Calculations on Nb on Si's site in zinc-blende GeSi (F-43m) with G0W0@r²SCAN + r²SCAN relaxation energies (remark: less sure for a partly filled d or f shell; not converged with the cell's size; not checked against measurements) yield a transition level above valence band (+1/0) of 0.27 eV.

With ωB97M-V//ωB97X-D3(BJ), we obtain for gaseous AlMe2(iPr-amd) (name: (N,N'-diisopropylacetamidinato)dimethylaluminium) a change in the cation's energy on relaxing from the neutral's geometry of -0.28 eV.

Calculations on a C atom (bonded to H, 2 C and Ru; one of 10 alike) of intact adsorbed RuCp2 on a-HfO2 (6.7 F/nm²) (coverage 0.84 per nm²) with r²SCAN+rVV10 (remark: one small patch, and a learned potential made the glass; the surface is metastable, as it has a lower form) yield a bond length C-H of 1.08 Å, a shortest bond length C-C of 1.42 Å, a longest bond length C-C of 1.43 Å, a bond length C-Ru of 2.17 Å and a height above the adsorbate-free surface's top heavy atom of 0.3 Å.

With r²SCAN on r²SCAN+rVV10 geometries, we obtain for the reaction Si-O + H2S → Si-SH + H-O of one molecule with one Si-O bond in amorphous SiO2 with one OH group to six Si (modelled as Si36O75H6) (at one 1.63 Å bond picked for a low transition state, with the attacked Si bonded to 4 O, and the leaving O to 2 Si at an angle of 136° to the bond) (remark: the same calculation in r2SCAN+rVV10 missed its lab check on reaction energies; the glass is a bond-switching model) a reaction energy (from the free gas and the empty glass, negative if favourable) of 0.71 eV.

Calculations on the aqueous In–N oxidation reaction between Br2 and the InCl2(H2O)–NH2 molecular cluster model of InN (3 further explicit waters, etchant at 1 mol/L, multistep oxidation) with ωB97M-V/SMD//B3LYP-D4 (remark: this method missed its lab check; includes the metal's uptake of water; the metal may hold too few waters) yield a Gibbs energy of the reactant complex relative to the separated reactants (25 °C) of 10.2 kJ/mol, a Gibbs energy of the first intermediate relative to the separated reactants (with the bond whole and no new group other than water on the metal, 25 °C) of -1.0 kJ/mol, a Gibbs energy of the second intermediate relative to the separated reactants (with the bond whole and no new group other than water on the metal after the oxidant has split, 25 °C) of -23.0 kJ/mol, a Gibbs energy of the third transition state relative to the separated reactants (In-Br forms, 25 °C) of 4.1 kJ/mol, a Gibbs energy of the third intermediate relative to the separated reactants (with the bond whole and a new group other than water on the metal after the oxidant has split, 25 °C) of -33.4 kJ/mol and a Gibbs energy of the fourth transition state relative to the separated reactants (In-N breaks, 25 °C) of -2.3 kJ/mol.

With r²SCAN molecular dynamics, we obtain for the recoil ejection of Nb from the surface of adsorbate-free Nb(100) (kick along the outward normal to the Nb atom, which has 9 Nb-Nb bonds to the surface and is outermost, 0.87 nm² cell at 0 K, one trajectory after a recoil of 7.7 eV) a gain in potential energy (at 14.4 fs) of 0.75 eV, a gain in potential energy (at 26.64 fs) of 1.79 eV, a gain in potential energy (at 43.04 fs) of 3.09 eV, a gain in potential energy (at 62.16 fs) of 4.30 eV, a gain in potential energy (at 80.99 fs) of 5.21 eV and a gain in potential energy (at 108.39 fs) of 6.09 eV.

Calculations on an O vacancy near the interface of a-SiO2 on ML MoS2 (3.2 Å into the amorphous SiO2 from interface 1, total charge 0, reaction: Si-Si + H2 → Si-H + H-Si) with RPBE (remark: one path at one site in one model; may include a change elsewhere in the stack; not checked against measurements) yield a forward barrier of 2.37 eV, a reverse barrier of 2.90 eV and a reaction energy (final less initial state) of -0.52 eV.

With r²SCAN-D4//ωB97X-D3(BJ), we obtain for HF oxidative addition at Rh(Me-amd)(CO) forming RhH(Me-amd)F(CO) in the gas phase (Me-amd: N,N'-dimethylacetamidinate) (remark: the same calculation in ωB97M-V missed its lab check on activation energies) an activation enthalpy at 298 K (from separated reactants, singlet path) of -27.3 kJ/mol.

With HSE06 on r²SCAN geometries, we obtain for MgZnO2 (Pmc21) with 6.25% of the Mg sites occupied by Si (1.3×10²¹ cm⁻³) (ordered alloy, periodic array of neutral dopants, at the undoped r2SCAN lattice, no spin-orbit coupling) (remark: not checked against measurements) a Fermi level above the conduction band edge of 1.625 eV.

With r²SCAN+rVV10, we obtain for an N vacancy with added H near the interface of h-BN on monolayer WSe2 (1.9 Å into the h-BN from interface 1) (remark: one site in one model; shallow levels aren't counted; includes a wider rearrangement of the stack; its depth differs with its charge) a stable charge across the gap of monolayer WSe2 of 0.00 e.

Calculations on Nb(CH3)3Cl2 on Si-terminated NbSi2(10-12) with 5.2 I atoms per nm² preadsorbed (1.53 nm² cell) with optB88-vdW//rev-vdW-DF2 (remark: the same calculation in rev-vdW-DF2 missed its lab check on clean surfaces; it binds differently on the clean surface) yield a change in adsorption energy from the clean surface (positive if weaker) of 0.74 eV.

With HSE, we obtain for the Bi-S pair (Bi_Si–S_Si) in silicon-I (charge 0, spin 1/2, about Cs symmetry, nucleus: Si with 4 Si at 2.36 to 2.37 Å, 5.87 Å from the atom with the most spin, mean of 2 alike) (remark: probably depends on the cell's size; the isotropic part lacks core polarization) a principal ²⁹Si hyperfine value (smallest in size) of -19.9 MHz, a principal ²⁹Si hyperfine value (middle in size) of -20.2 MHz and a principal ²⁹Si hyperfine value (largest in size) of -21.5 MHz.

With G0W0@ωB97X-D3(BJ)//ωB97X-D3(BJ), we obtain for gaseous SnH2(OMe2) (name: (dimethyl ether)dihydridotin) a binding energy of occupied level 1 (counted from the highest, with levels of like energy grouped) of 7.9 eV.

With B2GP-PLYP-D3(BJ)//ωB97X-D3(BJ), we obtain for the gas-phase dissociation BPhCl2 → BPhCl + Cl (remark: not checked against measurements) a bond dissociation energy at 0 K of 5.17 eV.

Calculations on CH3CH(CH3)OH* → CH3CH(CH2)OH* + H* on EtCp-precovered Rh(111) (1.9 EtCp/nm²) (1.57 nm² cell) with optB88-vdW//rev-vdW-DF2 (remark: the same calculation in rev-vdW-DF2 missed its lab check on clean surfaces' barriers; it binds differently on the clean surface; the clean surface's cell may differ in width) yield an energy of the transition state less that on the clean surface, both relative to the gas of 0.18 eV.

With HSE06-D3(BJ)//r²SCAN+rVV10 with a CCSD(T) cluster correction, we obtain for the reaction BH3(g) + Cl* → BH2* + HCl(g) (exchange with a surface group; the two bonds swap partners) at a surface Ge atom on Cl-terminated Ge(111) (1.25 nm² cell) (remark: not checked against measurements) an activation barrier (from the adsorbed state) of 2.30 eV, a transition-state energy (relative to the separated reactants) of 2.16 eV, a reverse barrier (from the adsorbed products) of 1.90 eV and an overall barrier (largest rise from any state to a later one, desorption included) of 2.30 eV.

With RPA@PBEsol//r²SCAN+rVV10, we obtain for the reaction O(surface) + H2S(g) → S(surface) + H2O(g) on initially bare tetragonal SrTiO3(001), SrO-ended, after replacing 9.9 O per nm² by S (1.21 nm² cell) (remark: not checked against measurements; the slab may be too thin; this coverage is unstable against its neighbours, or a lower structure was missed) a mean reaction energy (from zero up to this coverage) of 0.12 eV.

Calculations on an H atom (neighbours Zn at 1.71 Å (which has 3 O), In at 1.86 Å (4 O); nearest O at 2.67 and 2.78 Å) at interstitial H (charge -1; as H on metal; nearest metals Zn at 1.7 Å, In at 1.8 Å, In at 2.6 Å, In at 3.3 Å and Ga at 3.7 Å) in amorphous In-Ga-Zn oxide (In:Ga:Zn = 3:2:1) with r²SCAN (remark: such values missed their lab check, which had only other elements; a learned potential made the glass; usually not the lowest form at this charge) yield a quadrupole coupling C_Q of ²H of 0.067 MHz and a field-gradient asymmetry η of 0.29.

Calculations on a single yttrium adatom on a bare TiN(100) surface with transition-state theory on RPBE with r²SCAN+rVV10's prefactor (remark: the same calculation in r2SCAN+rVV10 missed its lab check on barriers; the program warned about an electronic state) yield a rate per path of hopping in the easiest direction (25 °C) of 1.8e+10 s⁻¹ and a rate per path of hopping in the easiest direction (100 °C) of 4.2e+10 s⁻¹.

Calculations on an N atom (in C8H20N2Ti; bonded to 2 C and Ti; one of 2 alike) of the adsorbed product of the step O-H* + O-Ti(NEt2)3* → (O)2Ti(NEt2)2* + HNEt2 (earlier: Ti(NEt2)4 binds at O-H and loses NEt2 as HNEt2) on OH-terminated anatase TiO2(001) (4.7 terminal OH nm⁻²) (coverage 0.78 per nm²) with HSE06 ΔSCF on r²SCAN+rVV10 geometries (remark: not checked against measurements; the real surface's full reconstruction is left out; the product may have lower forms) yield a core-level N 1s binding-energy shift (relative to N bonded to 2 C and Ti in gaseous Ti(NEt2)4) of 0.53 eV.

With HSE06 on r²SCAN geometries, we obtain for an O atom (bonded to 1 In and 3 Zn; 2.67 Å from the defect) at an O vacancy holding two H (charge +2; as one H on metal and a hydroxyl; the missing O was bonded to 1 In and 3 Zn; nearest metals Zn at 1.9 Å, Zn at 2.0 Å, In at 2.2 Å, Zn at 2.2 Å and Zn at 2.8 Å) in non-crystalline In-Zn oxide of metal composition In:Zn = 1:2 (remark: such values missed their lab check; a learned potential made the glass) a quadrupole coupling C_Q of ¹⁷O of 2.40 MHz.

Calculations on the reaction Sc(tfac)3* → Sc vacancy + Sc(tfac)3(g) (tfac = trifluoroacetylacetonate) at a top Sc atom (originally bonded to 5 F) on (100) ScF3 at the fivefold site (1.62 nm² cell) with rev-vdW-DF2//r²SCAN+rVV10 (remark: not checked against measurements; a state may be metastable; crowded by its periodic images; includes a rearrangement of the surface; the vacancy's form may be peculiar to r2SCAN+rVV10) yield a desorption energy of the etch product of 2.45 eV.

Calculations on the aqueous cleavage of the Si-Ge bond of SiH2(OH)-Ge(SiH3)3 (a cluster model of SiGe) by F⁻ (3 further explicit waters, etchant at 1 mol/L, associative path) with PBE0-D3(BJ)/SMD//B3LYP-D4 (remark: this method missed its lab check; the change with temperature is unreliable; ωB97M-V's barriers for Ge and SiGe are far above those from measured etch rates) yield a log10 of the Eyring rate per bond in s⁻¹ (80 °C, 1 mol/L of etchant) of 5.4.

Calculations on migration of the He interstitial in Pd2Si (palladium silicide) (#189) (at the highest saddle for diffusion in three dimensions, He next to 4 Pd and 1 Si) with r²SCAN (remark: rough, from a coarse k-mesh) yield a relaxation volume of 14.7 Å³.